Calculated properties

RhCo4(110) (I4/mmm, No. 139), 3.6 Å thick by DFT-PBEsol -> D(E) averaged from about 0.2 eV below to about 0.2 eV above E_F 1.415 states/eV per atom, DOS spin polarization near E_F -49.51 %, maximum atom-resolved spin moment 1.879 Bohr magnetons
Pt2Cu5(001) (C2/c, No. 15), 10.2 Å thick by DFT-PBEsol (remark: doubtful) -> D(E) averaged from about 0.2 eV below to about 0.2 eV above E_F 0.437 states/eV per atom
TaRu3(0001) (P63/mmc, No. 194), 8.7 Å thick by DFT-HSE06 (remark: doubtful) -> D(E) averaged from about 0.2 eV below to about 0.2 eV above E_F 0.735 states/eV per atom
Zr2GaC (R-3m), (11-20) surface, 4.9 Å film by DFT-r2SCAN -> D(E) averaged from about 0.2 eV below to about 0.2 eV above E_F 0.666 states/eV per atom